Relaxed structures from a DFT study of N on P's site at the P core of the 30° Shockley partial in InP (F-43m)

They can include metastable forms and reference structures, such as a clean host or a free molecule. Learned potentials proposed many of the starting structures, and made any amorphous part.

The defect in the dipole's cell (In288NP287, charge +2), relaxed in r2SCAN:
576
Lattice="22.3452 -20.4671 0.9988 21.172 20.4671 -0.9253 0 0 16.707" pbc="T T T"
P 13.006 9.78 -0.402
In 27.553 7.258 -0.251
P 27.544 9.816 -0.255
In 15.434 10.621 -0.276
In 29.943 10.711 -0.338
P 15.466 13.189 -0.255
P 17.883 6.367 -0.224
P 25.153 6.388 -0.188
In 20.3 7.215 -0.188
P 20.28 9.773 -0.208
In 22.693 10.623 -0.202
P 22.699 13.18 -0.168
In 17.893 14.036 -0.177
In 25.105 14.03 -0.2
P 22.81 2.969 -0.099
In 17.942 3.809 -0.149
In 25.209 3.832 -0.126
P 17.968 16.6 -0.086
P 25.145 16.584 -0.119
In 20.399 17.465 -0.064
In 15.807 0.384 0.039
In 22.941 0.416 0.042
P 13.472 -0.576 0.139
P 18.275 -3.832 0.21
In 20.685 -2.984 0.177
In 27.996 -2.997 0.247
In 13.241 -3.162 0.317
P 30.526 -7.24 0.398
P 32.967 -3.757 0.376
In 32.945 -6.353 0.489
In 11.173 -6.21 0.484
N 11.181 -4.007 0.473
P 8.796 -7.202 0.62
In 6.369 -3.032 0.74
In 35.419 -3.019 0.806
P 6.402 -0.466 0.872
In 4.073 0.459 0.988
P 42.949 -0.441 1.097
P 35.719 -0.451 1.176
In 40.561 0.432 1.162
P 4.414 2.993 1.239
In 6.874 3.804 1.302
P 6.925 6.365 1.421
In 35.989 3.949 1.467
P 35.974 6.481 1.537
P 10.008 -0.709 1.621
In 33.553 0.682 1.58
In 9.36 7.189 1.62
P 11.89 2.904 1.72
P 33.569 3.164 1.693
In 31.144 7.306 1.711
P 31.132 9.849 1.735
In 11.794 10.652 1.668
In 14.298 3.812 1.848
P 14.242 6.37 1.766
P 28.761 6.411 1.835
P 16.652 9.78 1.823
In 26.311 10.631 1.838
In 28.792 3.861 1.879
P 21.52 6.373 1.907
In 16.665 7.219 1.854
In 23.928 7.226 1.897
P 23.905 9.78 1.882
In 19.073 10.626 1.879
P 19.094 13.187 1.913
P 26.308 13.183 1.872
In 21.511 14.039 1.93
P 19.173 2.967 1.959
P 26.418 2.971 1.97
In 21.583 3.819 1.976
P 21.578 16.598 2.019
In 23.993 17.462 1.994
P 24.186 -0.442 2.129
P 31.39 -0.431 2.097
In 12.25 0.395 2.139
In 19.33 0.418 2.138
In 26.581 0.421 2.105
In 21.95 -16.616 2.24
P 16.927 -0.433 2.189
P 19.534 -17.478 2.282
P 22.008 -14.059 2.33
In 24.428 -13.212 2.338
In 21.994 -6.391 2.341
P 21.92 -3.836 2.267
In 10.113 -3.223 2.264
In 17.024 -2.984 2.269
In 24.335 -2.995 2.28
In 17.219 -13.169 2.382
P 24.448 -10.652 2.372
P 17.203 -10.622 2.42
In 19.616 -9.784 2.373
In 26.87 -9.812 2.42
P 19.582 -7.231 2.357
P 26.862 -7.247 2.391
P 14.611 -3.855 2.371
P 29.25 -3.831 2.371
In 31.68 -2.994 2.426
In 12.35 -9.738 2.529
In 14.744 -6.401 2.454
In 29.285 -6.403 2.468
P 31.726 -10.699 2.566
P 12.32 -7.175 2.555
P 34.161 -7.232 2.606
In 7.531 -6.432 2.706
P 7.657 -3.892 2.735
In 36.596 -6.419 2.823
In 7.85 0.379 2.801
P 36.65 -3.844 2.906
In 39.1 -3.011 3.001
P 2.975 -0.445 3.093
P 39.297 -0.445 3.22
In 0.591 0.434 3.151
In 36.942 0.487 3.294
P 8.148 2.892 3.371
P 37.104 3.029 3.549
In 34.77 7.311 3.641
In 10.595 3.71 3.748
P 10.585 6.296 3.73
In 32.322 3.958 3.801
P 32.359 6.485 3.791
In 13.001 7.2 3.837
P 13.006 9.777 3.776
In 29.918 10.669 3.833
In 27.54 7.247 3.926
P 27.521 9.797 3.921
In 15.431 10.628 3.901
P 15.456 13.199 3.923
P 15.524 2.966 3.976
P 29.988 3.009 3.984
In 17.949 3.814 4.034
In 25.2 3.828 4.049
P 17.887 6.372 3.955
P 25.144 6.38 3.985
In 20.304 7.221 3.991
P 20.288 9.78 3.968
In 22.702 10.633 3.974
P 22.721 13.192 4.008
In 17.885 14.037 4
In 25.131 14.052 3.974
P 25.233 16.612 4.04
P 22.806 2.965 4.072
P 17.947 16.601 4.091
In 20.376 17.46 4.113
P 27.782 -0.452 4.22
P 20.572 -0.441 4.212
In 15.652 0.422 4.246
In 22.964 0.415 4.2
In 30.137 0.473 4.16
P 23.134 -17.477 4.327
In 25.561 -16.62 4.334
In 20.683 -2.994 4.339
In 18.356 -16.599 4.381
P 25.629 -14.063 4.431
In 20.807 -13.198 4.423
P 23.209 -7.24 4.438
In 18.37 -6.388 4.445
P 18.271 -3.837 4.354
P 25.567 -3.844 4.387
In 27.987 -3.007 4.435
P 13.22 -0.446 4.372
P 18.391 -14.045 4.464
In 28.057 -13.226 4.499
P 28.088 -10.661 4.52
P 20.814 -10.641 4.46
In 15.995 -9.792 4.518
In 23.231 -9.798 4.457
P 15.969 -7.245 4.518
In 25.629 -6.405 4.468
In 13.47 -2.999 4.487
P 13.577 -10.612 4.587
In 30.515 -9.818 4.635
P 30.524 -7.239 4.578
P 11.057 -3.781 4.614
P 32.971 -3.768 4.577
In 11.119 -6.358 4.672
In 32.947 -6.364 4.674
P 8.733 -7.254 4.789
In 6.494 -3.014 4.87
In 35.422 -3.006 4.998
P 6.744 -0.452 4.993
In 4.3 0.417 5.127
P 42.864 -0.444 5.271
In 40.481 0.438 5.337
P 35.694 -0.435 5.363
P 4.452 2.972 5.404
In 6.895 3.797 5.453
P 6.936 6.362 5.581
In 35.978 3.948 5.67
P 35.964 6.483 5.727
In 9.366 7.191 5.788
In 11.796 10.654 5.846
In 33.533 0.682 5.884
P 11.845 2.883 5.928
P 33.555 3.167 5.889
P 14.232 6.357 5.95
In 31.133 7.297 5.893
P 31.128 9.835 5.904
In 14.275 3.792 6.039
P 28.749 6.404 6.01
In 16.658 7.214 6.029
P 16.651 9.778 5.996
In 26.305 10.623 6.018
P 19.188 2.973 6.134
P 26.4 2.965 6.144
In 28.772 3.859 6.076
P 21.524 6.374 6.084
In 23.931 7.221 6.076
P 23.901 9.775 6.061
In 19.073 10.626 6.053
P 19.098 13.187 6.082
P 26.301 13.174 6.055
In 21.516 14.042 6.099
In 24.012 17.473 6.139
In 21.596 3.82 6.154
P 21.593 16.602 6.176
P 24.15 -0.451 6.308
P 16.968 -0.437 6.287
P 31.361 -0.445 6.281
In 19.36 0.424 6.277
In 26.535 0.414 6.284
In 21.933 -16.613 6.419
P 21.905 -3.839 6.443
P 19.514 -17.476 6.463
P 21.998 -14.057 6.508
In 24.417 -13.204 6.516
P 24.442 -10.647 6.549
P 19.574 -7.231 6.539
In 21.988 -6.394 6.522
P 14.707 -3.858 6.543
In 17.097 -2.988 6.456
In 24.32 -3.003 6.457
In 17.212 -13.172 6.568
P 17.196 -10.625 6.605
In 19.608 -9.785 6.552
In 26.866 -9.812 6.6
P 26.857 -7.248 6.569
In 14.755 -6.409 6.606
P 29.239 -3.836 6.555
In 31.67 -3.005 6.626
In 12.108 0.399 6.564
P 31.729 -10.698 6.74
In 12.371 -9.815 6.696
P 12.357 -7.272 6.698
In 29.28 -6.408 6.65
P 34.162 -7.232 6.79
In 7.53 -6.458 6.899
In 9.934 -3.107 6.879
In 36.593 -6.403 7.005
P 7.54 -3.913 6.987
P 36.64 -3.829 7.101
In 39.093 -3.004 7.186
P 3 -0.431 7.177
In 7.691 0.438 7.225
In 0.604 0.433 7.259
P 39.269 -0.44 7.413
In 36.898 0.475 7.542
P 8.096 2.957 7.577
P 9.939 -0.639 7.737
P 37.089 3.026 7.747
In 34.76 7.307 7.845
In 10.565 3.737 7.944
P 10.577 6.317 7.91
In 32.316 3.958 8.011
P 32.346 6.489 7.968
In 12.998 7.209 8.016
P 13.008 9.784 7.954
In 29.907 10.639 8.008
P 15.557 2.974 8.148
P 17.895 6.387 8.13
In 27.538 7.229 8.113
P 20.285 9.782 8.146
P 27.511 9.779 8.1
In 15.435 10.631 8.075
P 15.467 13.199 8.092
P 29.977 3.001 8.155
In 17.968 3.835 8.205
In 25.204 3.818 8.239
P 25.14 6.371 8.166
In 20.312 7.226 8.167
In 22.697 10.628 8.152
P 22.703 13.184 8.185
In 17.896 14.041 8.171
In 25.11 14.033 8.152
P 25.145 16.588 8.231
In 30.092 0.46 8.329
P 22.806 2.963 8.256
P 17.976 16.603 8.257
In 20.41 17.467 8.284
P 27.735 -0.456 8.379
P 20.538 -0.434 8.401
In 15.862 0.441 8.395
In 22.941 0.411 8.39
P 23.14 -17.48 8.489
In 25.568 -16.622 8.49
In 20.696 -2.987 8.529
P 13.525 -0.48 8.496
In 18.336 -16.604 8.567
P 25.632 -14.065 8.595
P 18.386 -14.05 8.646
In 20.8 -13.2 8.604
P 20.809 -10.644 8.637
In 23.226 -9.802 8.637
P 23.204 -7.245 8.615
In 18.362 -6.385 8.629
In 25.622 -6.409 8.646
P 25.552 -3.851 8.564
P 18.289 -3.831 8.562
In 27.969 -3.004 8.615
In 28.063 -13.237 8.665
P 28.09 -10.67 8.693
In 15.984 -9.784 8.703
P 15.954 -7.233 8.7
In 13.546 -3.033 8.653
P 13.57 -10.613 8.797
In 30.516 -9.822 8.811
P 30.524 -7.244 8.757
In 11.173 -6.559 8.835
P 11.222 -4.045 8.841
P 32.976 -3.765 8.76
In 32.945 -6.355 8.854
P 8.739 -7.29 8.969
In 6.363 -3.009 9.085
In 35.42 -2.933 9.19
P 6.398 -0.448 9.219
In 4.064 0.462 9.336
P 42.94 -0.438 9.43
In 40.546 0.429 9.487
P 35.587 -0.382 9.569
P 4.41 2.996 9.591
In 6.863 3.823 9.655
P 6.923 6.38 9.774
In 35.92 3.92 9.867
P 35.961 6.466 9.918
P 9.981 -0.647 9.982
In 9.361 7.193 9.974
In 11.796 10.656 10.025
P 11.894 2.917 10.074
P 33.518 3.138 10.054
P 14.246 6.379 10.122
In 31.132 7.305 10.073
P 31.128 9.842 10.086
In 14.303 3.822 10.203
P 28.757 6.39 10.193
In 16.669 7.226 10.207
P 16.655 9.787 10.173
P 23.903 9.777 10.238
In 19.076 10.631 10.232
In 26.308 10.628 10.197
P 26.307 13.181 10.227
P 19.183 2.973 10.315
P 26.419 2.964 10.331
In 21.593 3.82 10.336
In 28.806 3.836 10.277
P 21.524 6.374 10.264
In 23.932 7.222 10.256
P 19.097 13.192 10.263
In 21.514 14.044 10.283
P 31.258 -0.459 10.39
P 21.59 16.602 10.372
In 24.01 17.464 10.357
P 24.161 -0.45 10.487
P 16.95 -0.428 10.544
In 12.246 0.407 10.498
In 19.35 0.425 10.498
In 26.551 0.412 10.47
P 19.525 -17.482 10.632
In 21.94 -16.62 10.589
P 21.907 -3.84 10.632
In 24.321 -3.002 10.64
P 22.003 -14.063 10.681
In 17.201 -13.178 10.748
In 24.423 -13.217 10.691
P 24.441 -10.658 10.725
In 19.606 -9.788 10.73
P 26.85 -7.259 10.745
P 19.576 -7.234 10.715
In 21.988 -6.395 10.698
P 29.221 -3.852 10.728
In 17.099 -2.98 10.659
In 33.498 0.671 10.684
P 17.195 -10.628 10.781
In 26.864 -9.822 10.774
In 14.752 -6.399 10.8
In 29.27 -6.414 10.824
P 14.706 -3.846 10.766
In 31.636 -2.97 10.773
P 31.728 -10.696 10.921
In 12.371 -9.804 10.921
In 9.971 -3.106 10.855
P 12.355 -7.26 10.958
P 34.165 -7.23 10.966
In 7.537 -6.444 11.068
P 7.571 -3.894 11.126
In 36.599 -6.407 11.171
In 7.831 0.42 11.151
P 36.665 -3.84 11.252
In 39.116 -3.01 11.351
P 2.975 -0.443 11.444
In 0.587 0.432 11.491
P 39.357 -0.456 11.561
In 36.974 0.391 11.643
P 8.137 2.919 11.727
P 37.097 2.97 11.902
In 34.764 7.32 12.024
In 10.593 3.714 12.102
P 10.585 6.299 12.085
P 13.007 9.777 12.132
In 32.374 4.006 12.174
P 32.345 6.53 12.158
In 13.001 7.201 12.193
In 29.919 10.669 12.185
P 15.524 2.965 12.328
P 30.039 2.974 12.342
P 17.887 6.373 12.308
P 25.149 6.377 12.344
In 20.305 7.222 12.345
In 27.548 7.242 12.284
P 20.288 9.781 12.323
P 27.523 9.793 12.276
In 15.432 10.626 12.253
In 22.702 10.634 12.33
P 15.461 13.193 12.268
In 25.131 14.055 12.329
P 22.812 2.965 12.434
In 17.948 3.814 12.387
In 25.21 3.822 12.412
P 22.72 13.195 12.362
In 17.887 14.035 12.353
P 17.956 16.596 12.444
P 25.236 16.615 12.421
In 30.122 0.398 12.522
In 20.382 17.459 12.465
P 27.74 -0.456 12.584
P 20.578 -0.441 12.579
In 15.653 0.419 12.591
In 22.971 0.414 12.571
P 23.133 -17.478 12.674
In 18.323 -16.617 12.73
In 25.557 -16.619 12.687
P 25.555 -3.853 12.744
In 20.691 -2.993 12.718
P 13.219 -0.448 12.72
P 18.39 -14.059 12.817
P 25.629 -14.063 12.784
In 20.802 -13.205 12.776
P 20.811 -10.648 12.813
In 23.228 -9.804 12.81
P 23.204 -7.246 12.793
In 18.373 -6.386 12.807
In 25.623 -6.412 12.823
P 18.28 -3.835 12.763
In 13.472 -3.001 12.836
In 27.97 -3.004 12.789
In 28.057 -13.225 12.857
P 28.091 -10.659 12.874
In 15.995 -9.785 12.881
P 15.971 -7.238 12.874
P 30.531 -7.234 12.928
P 32.988 -3.737 12.909
P 13.582 -10.603 13.002
In 30.517 -9.812 12.988
In 11.119 -6.353 13.019
In 32.948 -6.33 13.021
P 11.061 -3.775 13.097
P 8.735 -7.253 13.151
In 6.499 -3.011 13.283
In 35.459 -2.982 13.348
P 6.74 -0.449 13.345
In 4.293 0.418 13.485
In 33.596 0.664 13.494
P 42.892 -0.448 13.625
In 40.514 0.432 13.684
P 35.841 -0.47 13.78
P 4.448 2.972 13.759
In 6.892 3.793 13.82
P 6.935 6.36 13.941
In 35.959 3.927 14.003
P 35.98 6.469 14.084
In 9.364 7.191 14.143
P 33.577 3.113 14.225
In 11.793 10.658 14.197
P 11.839 2.869 14.28
P 14.229 6.347 14.303
In 31.135 7.326 14.258
P 31.129 9.866 14.269
In 14.267 3.78 14.392
In 28.812 3.846 14.403
P 21.523 6.372 14.439
P 28.762 6.403 14.368
In 16.653 7.208 14.384
In 23.931 7.222 14.429
P 16.648 9.772 14.35
P 23.904 9.776 14.415
In 19.07 10.622 14.408
In 26.31 10.624 14.373
P 19.095 13.184 14.439
P 26.299 13.174 14.41
P 19.181 2.967 14.489
P 26.425 2.972 14.506
In 21.59 3.818 14.509
In 21.512 14.041 14.455
P 21.585 16.601 14.538
In 24.001 17.472 14.505
P 16.953 -0.444 14.641
P 31.495 -0.376 14.601
In 19.349 0.417 14.636
P 24.166 -0.445 14.682
In 26.556 0.419 14.661
P 19.519 -17.479 14.804
In 21.934 -16.615 14.768
P 21.916 -3.838 14.813
In 17.035 -2.992 14.842
In 24.33 -2.998 14.818
P 22.003 -14.058 14.858
In 17.216 -13.172 14.917
In 24.42 -13.204 14.869
P 24.446 -10.646 14.901
In 19.615 -9.785 14.907
P 19.58 -7.232 14.898
P 26.865 -7.244 14.921
In 21.992 -6.394 14.879
P 14.622 -3.849 14.948
P 29.257 -3.824 14.894
In 31.673 -2.919 14.928
In 12.102 0.383 14.917
P 17.204 -10.624 14.961
In 26.87 -9.808 14.953
In 14.751 -6.393 14.951
In 29.287 -6.393 14.995
P 31.728 -10.697 15.094
In 12.352 -9.734 15.085
P 12.329 -7.172 15.102
P 34.162 -7.228 15.134
In 7.524 -6.457 15.265
In 36.6 -6.426 15.356
P 7.608 -3.918 15.382
P 36.665 -3.861 15.442
In 10.059 -3.214 15.452
In 39.107 -3.007 15.539
P 3.002 -0.432 15.541
In 0.606 0.433 15.624
In 7.702 0.398 15.58
P 39.354 -0.453 15.783
In 36.998 0.47 15.841
P 8.103 2.925 15.931
P 9.956 -0.694 16.09
P 37.119 3.018 16.075
In 34.765 7.328 16.173
In 10.564 3.73 16.296
In 32.356 3.952 16.287
P 10.575 6.31 16.263
P 32.361 6.488 16.322
In 12.996 7.203 16.368
P 15.53 2.93 16.502
P 30.014 3.01 16.511
In 30.187 0.465 16.628
P 27.816 -0.442 16.746
P 23.14 -17.478 16.843
In 25.568 -16.623 16.847
P 20.536 -0.432 16.758
In 18.357 -16.603 16.912
P 25.577 -3.84 16.918
P 25.633 -14.065 16.95
P 18.4 -14.049 16.994
In 20.812 -13.198 16.955
In 28.064 -13.238 17.024
P 28.091 -10.669 17.048
P 20.821 -10.642 16.99
In 23.236 -9.798 16.989
P 23.217 -7.24 16.969
In 18.357 -6.387 16.982
In 25.635 -6.4 16.997
P 13.572 -10.589 17.147
In 15.991 -9.772 17.051
P 15.947 -7.223 17.051
In 30.516 -9.82 17.163
